According to HISS, the V_Ge⁰ defect in MgGeP2O8 (C2/m, No. 12) (48 atoms/cell) (remark: doubtful: a hybrid seldom loses a moment, so this one has probably kept a false state from its start) has a theoretical largest energy gap near the Fermi level of 3.228 eV, a theoretical energy gap between occupied and unoccupied states of 0.400 eV, a net magnetic moment of the simulation cell (spin only) of 0.000 μ_B and a maximum spin magnetic moment on a single atom of 0.689 μ_B. At the r2SCAN level, Na substituting for Y in YVO4 (I41/amd) (1 in 6) shows a net magnetic moment of the simulation cell (spin only) of 2 μ_B and a maximum spin magnetic moment on a single atom of 0.177 μ_B.